1. As on Ga's site with added H near the interface of Al2O3 on As-terminated In0.5Ga0.5As(001), 2.3 Å below the upper Al2O3/As-terminated In0.5Ga0.5As(001) interface (interface 1), in the In0.5Ga0.5As: TASK (remark: one site in one model; a metastable level in HSE06; the same calculation in HSE06 missed its lab check) trap energy ET − EV for the +1/0 transition, with respect to the In0.5Ga0.5As valence band 0.80 eV, trap energy ET − EV for the 0/-1 transition, with respect to the In0.5Ga0.5As valence band 0.48 eV